Formula	Symmetry	Case	Functional	Remark	Result
tetragonal ordered GaP0.8Sb0.2	I-4m2, #119	in the unit cell of Ga5As4Sb	r²SCAN	-	avg. NN distance r_NN 2.478 Å; average of the 4 shortest interatomic distances from the P site 2.460 Å
orthorhombic MgHfZnGa	Pmmm, #47	(010)-plane biaxial strain: +2.25%, cell clamped out of plane	r²SCAN	-	avg. NN distance r_NN 2.873 Å; shortest bond length from Zn to its first coordination sphere 2.873 Å; longest Zn bond length in the first coordination shell 3.020 Å
TiFeCoSi	F-43m	on the lattice of CrFeCoSi	GGA-PBEsol	-	avg. NN distance r_NN 2.401 Å; average of the 8 shortest interatomic distances from the Ti site 2.401 Å
monoclinic Ba2OBrI	C2/m, #12	in the unit cell of Sr2OBrI	r²SCAN	-	avg. NN distance r_NN 2.744 Å; average Ba-site bond length (first coordination sphere) 2.488 Å
CsKOsO4	I-4	on the lattice of CsRbOsO4	r²SCAN	-	avg. NN distance r_NN 2.101 Å; average of the 4 shortest interatomic distances from the K site 2.694 Å
Sr4Sb2O	I4mm	on the lattice of Sr4Bi2O	GGA-PBEsol	-	avg. NN distance r_NN 2.871 Å; average of the 9 shortest interatomic distances from the Sb site 3.491 Å
orthorhombic NbCr2C2N	Amm2, #38	in the unit cell of NbW2C2N	GGA-PBEsol	-	avg. NN distance r_NN 2.179 Å; average of the 6 shortest interatomic distances from the Cr site 2.171 Å
TlMgInI2Br4	C2	on the lattice of TlCdInI2Br4	r²SCAN	-	avg. NN distance r_NN 2.814 Å; average of the 6 shortest interatomic distances from the Mg site 2.788 Å
orthorhombic NbInPb	Cmcm, #63	in the unit cell of NbInSn	r²SCAN	-	avg. NN distance r_NN 2.878 Å; average of the 12 shortest interatomic distances from the Pb site 3.147 Å
NaCl-type gallium telluride	-	(001)-plane biaxial strain: +2.25%, cell clamped out of plane	GGA-PBEsol	-	avg. NN distance r_NN 2.897 Å; shortest bond length from Ga to its first coordination sphere 2.897 Å; longest Ga bond length in the first coordination shell 2.962 Å
InSe	Pnnm	on the lattice of InS	r²SCAN	-	avg. NN distance r_NN 2.599 Å; average of the 3 shortest interatomic distances from the Se site 2.640 Å
chalcopyrite silver gallium telluride	-	[110] axis strained by -2.25%, remaining dimensions unchanged	HSE06	-	avg. NN distance r_NN 2.659 Å; shortest bond length from Te to its first coordination sphere 2.622 Å; longest Te bond length in the first coordination shell 2.778 Å
YVN2	P63/mmc	on the lattice of YNbN2	r²SCAN	-	avg. NN distance r_NN 2.264 Å; average of the 6 shortest interatomic distances from the V site 2.222 Å
cubic double perovskite strontium aluminum niobate	-	[111] axis strained by +4.5%, remaining dimensions unchanged	r²SCAN	-	avg. NN distance r_NN 2.116 Å; shortest bond length from Sr to its first coordination sphere 2.753 Å; longest Sr bond length in the first coordination shell 2.859 Å
monoclinic SnCd5S2Te4	Cm, #8	in the unit cell of SnGe5S2Te4	r²SCAN	-	avg. NN distance r_NN 2.784 Å; average of the 6 shortest interatomic distances from the Cd site 3.009 Å
trigonal B2NP	P3m1, #156	(11-20)-plane biaxial strain: +3%, cell clamped out of plane	r²SCAN	-	avg. NN distance r_NN 1.721 Å; shortest bond length from P to its first coordination sphere 1.866 Å; longest P bond length in the first coordination shell 2.041 Å
ScTaB4	P6/mmm	on the lattice of ScVB4	r²SCAN	-	avg. NN distance r_NN 1.969 Å; average of the 12 shortest interatomic distances from the Ta site 2.391 Å
tetragonal ScZr3Al2	P-4m2, #115	in the unit cell of ScZr3Sn2	r²SCAN	-	avg. NN distance r_NN 2.981 Å; average of the 9 shortest interatomic distances from the Al site 3.014 Å
trigonal Mg2Al2S3Te2	P-3m1, #164	(0001)-plane biaxial strain: -2.4%, cell clamped out of plane	HSE06+D3	-	avg. NN distance r_NN 2.398 Å; shortest bond length from Al to its first coordination sphere 2.157 Å; longest Al bond length in the first coordination shell 2.157 Å
HfZrV2Si2	I4mm	on the lattice of HfZrNb2Si2	r²SCAN	-	avg. NN distance r_NN 2.699 Å; average of the 8 shortest interatomic distances from the V site 2.675 Å
TiO3	R-3m	-	r²SCAN	doubtful	avg. NN distance r_NN 1.924 Å; average of the 6 shortest interatomic distances from the Ti site 1.924 Å
rhombohedral ZnAlSbS	R3m, #160	in the unit cell of ZnAlAsS	r²SCAN	-	avg. NN distance r_NN 2.321 Å; average of the 4 shortest interatomic distances from the Sb site 2.486 Å
monoclinic Mg4TaNbN6	Cm, #8	(100)-plane biaxial strain: +2.4%, cell clamped out of plane	r²SCAN	-	avg. NN distance r_NN 1.995 Å; shortest bond length from Mg to its first coordination sphere 2.109 Å; longest Mg bond length in the first coordination shell 2.196 Å
B1 strontium oxide	-	[111] axis strained by -2.4%, remaining dimensions unchanged	r²SCAN	-	avg. NN distance r_NN 2.559 Å; shortest bond length from O to its first coordination sphere 2.559 Å; longest O bond length in the first coordination shell 2.559 Å